Calculated properties

We ran GGA-PBE on PtCoGeSi in Pm, monoclinic and found that its E$_{f}$ is -0.45 eV atom⁻¹.